Simulation summary

Calculations on a Cu vacancy ($\mathrm{V_{Cu}}$) in stannite Cu$_2$HgGeS$_4$ with HSE06 yield a transition level ε(0/-) measured from the VBM of 0.04 eV and a transition level ε(0/-) measured down from the CBM of 1.05 eV.
With r2SCAN+rVV10 with HSE06 band edges, we obtain for interstitial S ($\mathrm{S_{i}}$) in monoclinic As$_2$Se$_2$S in C2/m (remark: further charges may be stable) a transition level ε(0/2-) measured from the VBM of 0.97 eV and a transition level ε(0/2-) measured down from the CBM of 0.14 eV.
With HSE06, we obtain for a defect pair of a Ga vacancy and a C dopant on an As site ($\mathrm{V_{Ga}}$–$\mathrm{C_{As}}$) in gallium arsenide (remark: C_As–v_Ga(0) can rearrange into a lower defect; the host may rearrange around C_As–v_Ga(0); C_As–v_Ga can rearrange into a lower defect) a transition level ε(0/-) measured from the VBM of 0.17 eV and a transition level ε(0/-) measured down from the CBM of 1.18 eV.
With HSE06, we obtain for H at an interstitial site ($\mathrm{H_{i}}$) in 3C-silicon carbide in F-43m a transition level ε(+/-) measured from the VBM of 1.74 eV and a transition level ε(+/-) measured down from the CBM of 0.49 eV.
Calculations on a Li dopant on a Mg site ($\mathrm{Li_{Mg}}$) in rhombohedral Ba$_2$Mg(BO$_3$)$_2$ in R-3m with r2SCAN with HSE06 band edges (remark: further charges may be stable) yield a transition level ε(0/-) measured from the VBM of 0.95 eV and a transition level ε(0/-) measured down from the CBM of 5.65 eV.
With HSE06, we obtain for a Sb dopant on a Te site ($\mathrm{Sb_{Te}}$) in orthorhombic Cs$_2$Te$_3$ in Cmc2$_1$ (site 4a: 0 0.28 0.65) a transition level ε(+/0) measured from the VBM of 0.17 eV and a transition level ε(+/0) measured down from the CBM of 0.99 eV.
With HSE06, we obtain for a defect pair of a N dopant on an O site and a F dopant on an O site ($\mathrm{N_{O}}$–$\mathrm{F_{O}}$) in beta-gallium oxide in C2/m a transition level ε(2+/+) measured from the VBM of 1.20 eV, a transition level ε(2+/+) measured down from the CBM of 2.99 eV, a transition level ε(+/0) measured from the VBM of 1.81 eV and a transition level ε(+/0) measured down from the CBM of 2.38 eV.
Calculations on F on O's site in β-HfMo2O8 in C2/c (site 8f at 0.09 0.11 0.58) with r2SCAN with HSE06 band edges (remark: further charges may be stable) yield a transition level ε(+/0) measured from the VBM of 3.45 eV and a transition level ε(+/0) measured down from the CBM of 0.93 eV.